Relaxed structures from a DFT study of adsorbed atomic Cl on the (111) surface of Al (Fm-3m); unreconstructed, with the B step (close-packed, with a triangular microfacet), on the vicinal (332) surface with terraces 13.1 Å wide, one Cl per 8.5 Å of step

They can include metastable forms, forms that only their symmetry keeps from distorting, and reference structures, such as a clean host or a free molecule. Many lattices were held, and may come from another functional.

A slab (81 Al and 1 Cl atoms), relaxed in PBEsol with the first 39 atoms held:
82
Lattice="8.522 0 0 0 13.3239 0 0 0 25.1" pbc="T T F"
Al 1.42 8.479 5.483
Al 4.261 8.479 5.483
Al 7.102 8.479 5.483
Al 0 10.901 5.911
Al 2.841 10.901 5.911
Al 5.681 10.901 5.911
Al 1.42 0 6.339
Al 4.261 0 6.339
Al 7.102 0 6.339
Al 0 2.423 6.768
Al 2.841 2.423 6.768
Al 5.681 2.423 6.768
Al 1.42 4.845 7.196
Al 4.261 4.845 7.196
Al 7.102 4.845 7.196
Al 0 7.268 7.624
Al 2.841 7.268 7.624
Al 5.681 7.268 7.624
Al 1.42 9.69 8.052
Al 4.261 9.69 8.052
Al 7.102 9.69 8.052
Al 0 12.113 8.481
Al 2.841 12.113 8.481
Al 5.681 12.113 8.481
Al 1.42 1.211 8.909
Al 4.261 1.211 8.909
Al 7.102 1.211 8.909
Al 0 3.634 9.337
Al 2.841 3.634 9.337
Al 5.681 3.634 9.337
Al 1.42 6.056 9.765
Al 4.261 6.056 9.765
Al 7.102 6.056 9.765
Al 0 8.479 10.194
Al 2.841 8.479 10.194
Al 5.681 8.479 10.194
Al 1.42 10.901 10.622
Al 4.261 10.901 10.622
Al 7.102 10.901 10.622
Al 0.003 13.32 11.047
Al 2.838 13.32 11.047
Al 5.681 13.314 11.047
Al 4.256 2.419 11.442
Al 7.107 2.419 11.442
Al 1.42 2.414 11.454
Al 0.009 4.85 11.889
Al 2.832 4.85 11.889
Al 5.681 4.858 11.89
Al 1.42 7.296 12.331
Al 4.269 7.269 12.309
Al 7.094 7.269 12.309
Al 0.012 9.672 12.772
Al 2.829 9.672 12.772
Al 5.681 9.684 12.754
Al 1.42 12.07 13.2
Al 4.256 12.089 13.189
Al 7.107 12.089 13.189
Al 0.004 1.161 13.598
Al 2.837 1.161 13.598
Al 5.681 1.174 13.598
Al 1.42 3.595 13.999
Al 4.263 3.583 13.965
Al 7.1 3.583 13.965
Al 2.877 6.066 14.426
Al 8.486 6.066 14.426
Al 5.681 6.076 14.504
Al 4.259 8.471 14.915
Al 7.104 8.471 14.915
Al 1.42 8.337 15.322
Al 0.012 10.828 15.371
Al 2.829 10.828 15.371
Al 5.681 10.869 15.355
Al 1.42 13.254 15.778
Al 4.246 13.268 15.775
Al 7.117 13.268 15.775
Al 0.031 2.347 16.168
Al 2.809 2.347 16.168
Al 5.681 2.301 16.156
Al 4.26 4.683 16.479
Al 7.102 4.683 16.479
Al 1.42 4.971 16.54
Cl 1.42 7.244 17.486

A slab (81 Al and 1 Cl atoms), relaxed in PBEsol with the first 39 atoms held:
82
Lattice="8.522 0 0 0 13.3239 0 0 0 25.1" pbc="T T F"
Al 1.42 8.479 5.483
Al 4.261 8.479 5.483
Al 7.102 8.479 5.483
Al 0 10.901 5.911
Al 2.841 10.901 5.911
Al 5.681 10.901 5.911
Al 1.42 0 6.339
Al 4.261 0 6.339
Al 7.102 0 6.339
Al 0 2.423 6.768
Al 2.841 2.423 6.768
Al 5.681 2.423 6.768
Al 1.42 4.845 7.196
Al 4.261 4.845 7.196
Al 7.102 4.845 7.196
Al 0 7.268 7.624
Al 2.841 7.268 7.624
Al 5.681 7.268 7.624
Al 1.42 9.69 8.052
Al 4.261 9.69 8.052
Al 7.102 9.69 8.052
Al 0 12.113 8.481
Al 2.841 12.113 8.481
Al 5.681 12.113 8.481
Al 1.42 1.211 8.909
Al 4.261 1.211 8.909
Al 7.102 1.211 8.909
Al 0 3.634 9.337
Al 2.841 3.634 9.337
Al 5.681 3.634 9.337
Al 1.42 6.056 9.765
Al 4.261 6.056 9.765
Al 7.102 6.056 9.765
Al 0 8.479 10.194
Al 2.841 8.479 10.194
Al 5.681 8.479 10.194
Al 1.42 10.901 10.622
Al 4.261 10.901 10.622
Al 7.102 10.901 10.622
Al 0 13.315 11.029
Al 2.841 13.315 11.029
Al 5.681 13.318 11.039
Al 1.42 2.425 11.43
Al 4.262 2.416 11.442
Al 7.1 2.416 11.442
Al 2.842 4.855 11.908
Al 5.681 4.85 11.906
Al 8.52 4.855 11.908
Al 1.42 7.256 12.33
Al 4.26 7.257 12.334
Al 7.102 7.257 12.334
Al 0.005 9.674 12.747
Al 2.836 9.674 12.747
Al 5.681 9.666 12.745
Al 1.42 12.106 13.209
Al 4.262 12.079 13.168
Al 7.101 12.079 13.168
Al 0.015 1.153 13.58
Al 2.826 1.153 13.58
Al 5.681 1.163 13.577
Al 1.42 3.585 13.971
Al 4.262 3.58 13.976
Al 7.101 3.58 13.976
Al 2.842 6.07 14.542
Al 8.521 6.07 14.542
Al 5.681 6.069 14.55
Al 1.42 8.462 14.922
Al 4.26 8.464 14.926
Al 7.103 8.464 14.926
Al 2.844 10.843 15.328
Al 5.681 10.834 15.337
Al 8.518 10.843 15.328
Al 4.264 13.232 15.731
Al 7.098 13.232 15.731
Al 0.005 2.265 16.117
Al 2.836 2.265 16.117
Al 5.681 2.265 16.148
Al 1.42 13.147 16.191
Al 1.42 4.639 16.514
Al 4.257 4.627 16.52
Al 7.105 4.627 16.52
Cl 1.42 12.755 18.339

A slab (81 Al and 1 Cl atoms), relaxed in PBEsol with the first 39 atoms held:
82
Lattice="8.522 0 0 0 13.3239 0 0 0 25.1" pbc="T T F"
Al 1.42 8.479 5.483
Al 4.261 8.479 5.483
Al 7.102 8.479 5.483
Al 0 10.901 5.911
Al 2.841 10.901 5.911
Al 5.681 10.901 5.911
Al 1.42 0 6.339
Al 4.261 0 6.339
Al 7.102 0 6.339
Al 0 2.423 6.768
Al 2.841 2.423 6.768
Al 5.681 2.423 6.768
Al 1.42 4.845 7.196
Al 4.261 4.845 7.196
Al 7.102 4.845 7.196
Al 0 7.268 7.624
Al 2.841 7.268 7.624
Al 5.681 7.268 7.624
Al 1.42 9.69 8.052
Al 4.261 9.69 8.052
Al 7.102 9.69 8.052
Al 0 12.113 8.481
Al 2.841 12.113 8.481
Al 5.681 12.113 8.481
Al 1.42 1.211 8.909
Al 4.261 1.211 8.909
Al 7.102 1.211 8.909
Al 0 3.634 9.337
Al 2.841 3.634 9.337
Al 5.681 3.634 9.337
Al 1.42 6.056 9.765
Al 4.261 6.056 9.765
Al 7.102 6.056 9.765
Al 0 8.479 10.194
Al 2.841 8.479 10.194
Al 5.681 8.479 10.194
Al 1.42 10.901 10.622
Al 4.261 10.901 10.622
Al 7.102 10.901 10.622
Al 0 13.314 11.033
Al 2.847 13.311 11.035
Al 5.675 13.311 11.035
Al 1.417 2.409 11.444
Al 4.261 2.418 11.442
Al 7.105 2.409 11.444
Al 2.845 4.847 11.902
Al 5.677 4.847 11.902
Al 0 4.856 11.905
Al 1.422 7.258 12.326
Al 4.261 7.256 12.331
Al 7.1 7.258 12.326
Al 0 9.668 12.722
Al 2.839 9.678 12.756
Al 5.683 9.678 12.756
Al 1.425 12.098 13.185
Al 4.261 12.089 13.204
Al 7.097 12.098 13.185
Al 0 1.131 13.64
Al 2.847 1.163 13.581
Al 5.675 1.163 13.581
Al 1.427 3.598 13.967
Al 4.261 3.586 13.981
Al 7.095 3.598 13.967
Al 0 6.088 14.528
Al 2.85 6.07 14.531
Al 5.672 6.07 14.531
Al 1.434 8.449 14.915
Al 7.088 8.449 14.915
Al 4.261 8.478 14.927
Al 0 10.786 15.248
Al 2.832 10.851 15.359
Al 5.69 10.851 15.359
Al 4.261 13.24 15.789
Al 1.444 13.229 15.876
Al 7.078 13.229 15.876
Al 2.833 2.28 16.144
Al 5.689 2.28 16.144
Al 0 2.37 16.081
Al 4.261 4.64 16.522
Al 1.428 4.693 16.509
Al 7.094 4.693 16.509
Cl 0 12.809 17.826

A slab (81 Al and 1 Cl atoms), relaxed in PBEsol with the first 39 atoms held:
82
Lattice="8.522 0 0 0 13.3239 0 0 0 25.1" pbc="T T F"
Al 1.42 8.479 5.483
Al 4.261 8.479 5.483
Al 7.102 8.479 5.483
Al 0 10.901 5.911
Al 2.841 10.901 5.911
Al 5.681 10.901 5.911
Al 1.42 0 6.339
Al 4.261 0 6.339
Al 7.102 0 6.339
Al 0 2.423 6.768
Al 2.841 2.423 6.768
Al 5.681 2.423 6.768
Al 1.42 4.845 7.196
Al 4.261 4.845 7.196
Al 7.102 4.845 7.196
Al 0 7.268 7.624
Al 2.841 7.268 7.624
Al 5.681 7.268 7.624
Al 1.42 9.69 8.052
Al 4.261 9.69 8.052
Al 7.102 9.69 8.052
Al 0 12.113 8.481
Al 2.841 12.113 8.481
Al 5.681 12.113 8.481
Al 1.42 1.211 8.909
Al 4.261 1.211 8.909
Al 7.102 1.211 8.909
Al 0 3.634 9.337
Al 2.841 3.634 9.337
Al 5.681 3.634 9.337
Al 1.42 6.056 9.765
Al 4.261 6.056 9.765
Al 7.102 6.056 9.765
Al 0 8.479 10.194
Al 2.841 8.479 10.194
Al 5.681 8.479 10.194
Al 1.42 10.901 10.622
Al 4.261 10.901 10.622
Al 7.102 10.901 10.622
Al 0 0.006 11.038
Al 2.846 13.314 11.035
Al 5.676 13.314 11.035
Al 1.423 2.428 11.437
Al 4.261 2.424 11.448
Al 7.099 2.428 11.437
Al 0 4.848 11.885
Al 2.842 4.869 11.918
Al 5.68 4.869 11.918
Al 1.425 7.272 12.334
Al 7.097 7.272 12.334
Al 4.261 7.266 12.358
Al 0 9.633 12.816
Al 2.844 9.673 12.752
Al 5.678 9.673 12.752
Al 1.426 12.098 13.162
Al 4.261 12.085 13.178
Al 7.096 12.098 13.162
Al 0 1.177 13.578
Al 2.847 1.169 13.585
Al 5.675 1.169 13.585
Al 1.43 3.571 13.974
Al 4.261 3.595 13.997
Al 7.092 3.571 13.974
Al 0 5.995 14.433
Al 2.839 6.091 14.569
Al 5.683 6.091 14.569
Al 1.435 8.467 15.037
Al 4.261 8.483 14.965
Al 7.087 8.467 15.037
Al 0 10.936 15.294
Al 2.835 10.859 15.338
Al 5.687 10.859 15.338
Al 1.431 13.265 15.756
Al 4.261 13.251 15.763
Al 7.091 13.265 15.756
Al 0 2.27 16.152
Al 2.844 2.288 16.16
Al 5.678 2.288 16.16
Al 1.409 4.643 16.509
Al 7.113 4.643 16.509
Al 4.261 4.655 16.546
Cl 0 8.116 17.02

A slab (81 Al and 1 Cl atoms), relaxed in PBEsol with the first 39 atoms held:
82
Lattice="8.522 0 0 0 13.3239 0 0 0 25.1" pbc="T T F"
Al 1.42 8.479 5.483
Al 4.261 8.479 5.483
Al 7.102 8.479 5.483
Al 0 10.901 5.911
Al 2.841 10.901 5.911
Al 5.681 10.901 5.911
Al 1.42 0 6.339
Al 4.261 0 6.339
Al 7.102 0 6.339
Al 0 2.423 6.768
Al 2.841 2.423 6.768
Al 5.681 2.423 6.768
Al 1.42 4.845 7.196
Al 4.261 4.845 7.196
Al 7.102 4.845 7.196
Al 0 7.268 7.624
Al 2.841 7.268 7.624
Al 5.681 7.268 7.624
Al 1.42 9.69 8.052
Al 4.261 9.69 8.052
Al 7.102 9.69 8.052
Al 0 12.113 8.481
Al 2.841 12.113 8.481
Al 5.681 12.113 8.481
Al 1.42 1.211 8.909
Al 4.261 1.211 8.909
Al 7.102 1.211 8.909
Al 0 3.634 9.337
Al 2.841 3.634 9.337
Al 5.681 3.634 9.337
Al 1.42 6.056 9.765
Al 4.261 6.056 9.765
Al 7.102 6.056 9.765
Al 0 8.479 10.194
Al 2.841 8.479 10.194
Al 5.681 8.479 10.194
Al 1.42 10.901 10.622
Al 4.261 10.901 10.622
Al 7.102 10.901 10.622
Al 2.844 0.002 11.045
Al 8.518 0.002 11.045
Al 5.681 13.321 11.05
Al 1.42 2.443 11.44
Al 4.267 2.432 11.434
Al 7.095 2.432 11.434
Al 0.008 4.855 11.915
Al 2.833 4.855 11.915
Al 5.681 4.862 11.917
Al 1.42 7.276 12.327
Al 4.264 7.267 12.328
Al 7.099 7.267 12.328
Al 2.844 9.688 12.748
Al 8.519 9.688 12.748
Al 5.681 9.685 12.76
Al 1.42 12.098 13.151
Al 4.261 12.107 13.186
Al 7.102 12.107 13.186
Al 2.852 1.205 13.59
Al 5.681 1.185 13.61
Al 8.511 1.205 13.59
Al 4.262 3.604 13.981
Al 7.1 3.604 13.981
Al 1.42 3.57 14.061
Al 2.846 6.111 14.509
Al 8.517 6.111 14.509
Al 5.681 6.1 14.552
Al 1.42 8.497 14.924
Al 4.267 8.498 14.93
Al 7.095 8.498 14.93
Al 2.847 10.86 15.337
Al 8.516 10.86 15.337
Al 5.681 10.882 15.363
Al 1.42 13.234 15.657
Al 4.251 13.276 15.775
Al 7.112 13.276 15.775
Al 5.681 2.312 16.177
Al 2.845 2.301 16.301
Al 8.517 2.301 16.301
Al 4.246 4.684 16.507
Al 7.117 4.684 16.507
Al 1.42 4.81 16.486
Cl 1.42 1.996 18.29

A slab (81 Al and 1 Cl atoms), relaxed in PBEsol with the first 39 atoms held:
82
Lattice="8.522 0 0 0 13.3239 0 0 0 25.1" pbc="T T F"
Al 1.42 8.479 5.483
Al 4.261 8.479 5.483
Al 7.102 8.479 5.483
Al 0 10.901 5.911
Al 2.841 10.901 5.911
Al 5.681 10.901 5.911
Al 1.42 0 6.339
Al 4.261 0 6.339
Al 7.102 0 6.339
Al 0 2.423 6.768
Al 2.841 2.423 6.768
Al 5.681 2.423 6.768
Al 1.42 4.845 7.196
Al 4.261 4.845 7.196
Al 7.102 4.845 7.196
Al 0 7.268 7.624
Al 2.841 7.268 7.624
Al 5.681 7.268 7.624
Al 1.42 9.69 8.052
Al 4.261 9.69 8.052
Al 7.102 9.69 8.052
Al 0 12.113 8.481
Al 2.841 12.113 8.481
Al 5.681 12.113 8.481
Al 1.42 1.211 8.909
Al 4.261 1.211 8.909
Al 7.102 1.211 8.909
Al 0 3.634 9.337
Al 2.841 3.634 9.337
Al 5.681 3.634 9.337
Al 1.42 6.056 9.765
Al 4.261 6.056 9.765
Al 7.102 6.056 9.765
Al 0 8.479 10.194
Al 2.841 8.479 10.194
Al 5.681 8.479 10.194
Al 1.42 10.901 10.622
Al 4.261 10.901 10.622
Al 7.102 10.901 10.622
Al 0 13.322 11.036
Al 2.839 13.322 11.041
Al 5.683 13.322 11.041
Al 1.421 2.421 11.446
Al 4.261 2.426 11.442
Al 7.101 2.421 11.446
Al 0 4.866 11.902
Al 2.847 4.866 11.906
Al 5.675 4.866 11.906
Al 1.421 7.264 12.342
Al 4.261 7.266 12.337
Al 7.1 7.264 12.342
Al 0 9.677 12.752
Al 2.838 9.677 12.754
Al 5.684 9.677 12.754
Al 1.417 12.088 13.177
Al 4.261 12.087 13.178
Al 7.105 12.088 13.177
Al 0 1.166 13.584
Al 2.844 1.169 13.584
Al 5.678 1.169 13.584
Al 1.429 3.593 13.959
Al 4.261 3.604 14.003
Al 7.093 3.593 13.959
Al 0 6.057 14.532
Al 2.843 6.097 14.559
Al 5.679 6.097 14.559
Al 1.417 8.483 14.929
Al 4.261 8.492 14.942
Al 7.105 8.483 14.929
Al 0 10.863 15.358
Al 2.835 10.861 15.351
Al 5.687 10.861 15.351
Al 4.261 13.246 15.761
Al 1.418 13.265 15.76
Al 7.104 13.265 15.76
Al 0 2.322 16.117
Al 2.84 2.284 16.159
Al 5.682 2.284 16.159
Al 1.462 4.667 16.533
Al 4.261 4.654 16.539
Al 7.06 4.667 16.533
Cl 0 5.456 18.272

A slab (81 Al and 1 Cl atoms), relaxed in PBEsol with the first 39 atoms held:
82
Lattice="8.522 0 0 0 13.3239 0 0 0 25.1" pbc="T T F"
Al 1.42 8.479 5.483
Al 4.261 8.479 5.483
Al 7.102 8.479 5.483
Al 0 10.901 5.911
Al 2.841 10.901 5.911
Al 5.681 10.901 5.911
Al 1.42 0 6.339
Al 4.261 0 6.339
Al 7.102 0 6.339
Al 0 2.423 6.768
Al 2.841 2.423 6.768
Al 5.681 2.423 6.768
Al 1.42 4.845 7.196
Al 4.261 4.845 7.196
Al 7.102 4.845 7.196
Al 0 7.268 7.624
Al 2.841 7.268 7.624
Al 5.681 7.268 7.624
Al 1.42 9.69 8.052
Al 4.261 9.69 8.052
Al 7.102 9.69 8.052
Al 0 12.113 8.481
Al 2.841 12.113 8.481
Al 5.681 12.113 8.481
Al 1.42 1.211 8.909
Al 4.261 1.211 8.909
Al 7.102 1.211 8.909
Al 0 3.634 9.337
Al 2.841 3.634 9.337
Al 5.681 3.634 9.337
Al 1.42 6.056 9.765
Al 4.261 6.056 9.765
Al 7.102 6.056 9.765
Al 0 8.479 10.194
Al 2.841 8.479 10.194
Al 5.681 8.479 10.194
Al 1.42 10.901 10.622
Al 4.261 10.901 10.622
Al 7.102 10.901 10.622
Al 5.681 13.322 11.05
Al 0.01 13.314 11.05
Al 2.83 13.314 11.05
Al 1.42 2.438 11.443
Al 4.262 2.427 11.443
Al 7.101 2.427 11.443
Al 2.843 4.863 11.91
Al 5.681 4.865 11.923
Al 8.52 4.863 11.91
Al 1.42 7.26 12.311
Al 4.263 7.275 12.342
Al 7.099 7.275 12.342
Al 2.85 9.704 12.751
Al 5.681 9.69 12.78
Al 8.513 9.704 12.751
Al 4.259 12.103 13.182
Al 7.104 12.103 13.182
Al 1.42 12.068 13.253
Al -0.001 1.199 13.581
Al 2.841 1.199 13.581
Al 5.681 1.185 13.597
Al 1.42 3.62 13.991
Al 4.264 3.608 14.001
Al 7.099 3.608 14.001
Al 2.85 6.081 14.541
Al 8.513 6.081 14.541
Al 5.681 6.11 14.568
Al 1.42 8.441 14.818
Al 4.255 8.505 14.948
Al 7.108 8.505 14.948
Al 5.681 10.875 15.373
Al 2.859 10.867 15.483
Al 8.503 10.867 15.483
Al 1.42 0.023 15.721
Al 4.253 13.279 15.761
Al 7.109 13.279 15.761
Al 2.846 2.33 16.164
Al 5.681 2.307 16.177
Al 8.517 2.33 16.164
Al 1.42 4.695 16.541
Al 4.263 4.688 16.551
Al 7.099 4.688 16.551
Cl 1.42 10.437 17.439

A slab (81 Al and 1 Cl atoms), relaxed in PBEsol with the first 39 atoms held:
82
Lattice="8.522 0 0 0 13.3239 0 0 0 25.1" pbc="T T F"
Al 1.42 8.479 5.483
Al 4.261 8.479 5.483
Al 7.102 8.479 5.483
Al 0 10.901 5.911
Al 2.841 10.901 5.911
Al 5.681 10.901 5.911
Al 1.42 0 6.339
Al 4.261 0 6.339
Al 7.102 0 6.339
Al 0 2.423 6.768
Al 2.841 2.423 6.768
Al 5.681 2.423 6.768
Al 1.42 4.845 7.196
Al 4.261 4.845 7.196
Al 7.102 4.845 7.196
Al 0 7.268 7.624
Al 2.841 7.268 7.624
Al 5.681 7.268 7.624
Al 1.42 9.69 8.052
Al 4.261 9.69 8.052
Al 7.102 9.69 8.052
Al 0 12.113 8.481
Al 2.841 12.113 8.481
Al 5.681 12.113 8.481
Al 1.42 1.211 8.909
Al 4.261 1.211 8.909
Al 7.102 1.211 8.909
Al 0 3.634 9.337
Al 2.841 3.634 9.337
Al 5.681 3.634 9.337
Al 1.42 6.056 9.765
Al 4.261 6.056 9.765
Al 7.102 6.056 9.765
Al 0 8.479 10.194
Al 2.841 8.479 10.194
Al 5.681 8.479 10.194
Al 1.42 10.901 10.622
Al 4.261 10.901 10.622
Al 7.102 10.901 10.622
Al 0 0 11.032
Al 2.839 13.313 11.046
Al 5.683 13.313 11.046
Al 1.42 2.429 11.437
Al 4.261 2.421 11.435
Al 7.102 2.429 11.437
Al 0 4.863 11.902
Al 2.839 4.865 11.907
Al 5.683 4.865 11.907
Al 1.418 7.27 12.327
Al 4.261 7.268 12.327
Al 7.104 7.27 12.327
Al 2.843 9.68 12.746
Al 5.679 9.68 12.746
Al 0 9.702 12.768
Al 1.398 12.082 13.193
Al 4.261 12.098 13.172
Al 7.124 12.082 13.193
Al 0 1.182 13.573
Al 2.839 1.176 13.577
Al 5.683 1.176 13.577
Al 1.42 3.602 13.974
Al 4.261 3.599 13.975
Al 7.102 3.602 13.974
Al 0 6.094 14.533
Al 2.84 6.099 14.543
Al 5.682 6.099 14.543
Al 1.424 8.504 14.906
Al 4.261 8.492 14.923
Al 7.098 8.504 14.906
Al 2.84 10.867 15.331
Al 5.682 10.867 15.331
Al 1.415 13.265 15.733
Al 4.261 13.267 15.749
Al 7.107 13.265 15.733
Al 0 10.782 15.833
Al 0 2.302 16.146
Al 2.839 2.293 16.144
Al 5.683 2.293 16.144
Al 1.422 4.668 16.511
Al 4.261 4.661 16.509
Al 7.1 4.668 16.511
Cl 0 10.45 17.986

A slab (81 Al and 1 Cl atoms), relaxed in PBEsol with the first 39 atoms held:
82
Lattice="8.522 0 0 0 13.3239 0 0 0 25.1" pbc="T T F"
Al 1.42 8.479 5.483
Al 4.261 8.479 5.483
Al 7.102 8.479 5.483
Al 0 10.901 5.911
Al 2.841 10.901 5.911
Al 5.681 10.901 5.911
Al 1.42 0 6.339
Al 4.261 0 6.339
Al 7.102 0 6.339
Al 0 2.423 6.768
Al 2.841 2.423 6.768
Al 5.681 2.423 6.768
Al 1.42 4.845 7.196
Al 4.261 4.845 7.196
Al 7.102 4.845 7.196
Al 0 7.268 7.624
Al 2.841 7.268 7.624
Al 5.681 7.268 7.624
Al 1.42 9.69 8.052
Al 4.261 9.69 8.052
Al 7.102 9.69 8.052
Al 0 12.113 8.481
Al 2.841 12.113 8.481
Al 5.681 12.113 8.481
Al 1.42 1.211 8.909
Al 4.261 1.211 8.909
Al 7.102 1.211 8.909
Al 0 3.634 9.337
Al 2.841 3.634 9.337
Al 5.681 3.634 9.337
Al 1.42 6.056 9.765
Al 4.261 6.056 9.765
Al 7.102 6.056 9.765
Al 0 8.479 10.194
Al 2.841 8.479 10.194
Al 5.681 8.479 10.194
Al 1.42 10.901 10.622
Al 4.261 10.901 10.622
Al 7.102 10.901 10.622
Al 0.002 13.319 11.039
Al 2.839 13.319 11.039
Al 5.681 13.317 11.042
Al 4.253 2.418 11.431
Al 7.11 2.418 11.431
Al 1.42 2.424 11.452
Al 0.006 4.869 11.901
Al 2.835 4.869 11.901
Al 5.681 4.866 11.892
Al 1.42 7.262 12.347
Al 4.255 7.265 12.334
Al 7.108 7.265 12.334
Al 0 9.675 12.753
Al 2.84 9.675 12.753
Al 5.681 9.675 12.753
Al 1.42 12.082 13.179
Al 4.257 12.084 13.178
Al 7.106 12.084 13.178
Al 0.009 1.164 13.582
Al 2.832 1.164 13.582
Al 5.681 1.163 13.566
Al 4.262 3.583 13.941
Al 7.101 3.583 13.941
Al 1.42 3.607 13.983
Al 5.681 6.084 14.5
Al 0.005 6.072 14.574
Al 2.836 6.072 14.574
Al 1.42 8.478 14.936
Al 4.261 8.48 14.931
Al 7.101 8.48 14.931
Al 5.681 10.859 15.346
Al 0.003 10.857 15.356
Al 2.838 10.857 15.356
Al 1.42 13.267 15.766
Al 4.251 13.252 15.757
Al 7.111 13.252 15.757
Al 0.006 2.319 16.144
Al 2.835 2.319 16.144
Al 5.681 2.264 16.103
Al 4.301 4.631 16.457
Al 7.062 4.631 16.457
Al 1.42 4.699 16.64
Cl 1.42 5.575 18.608
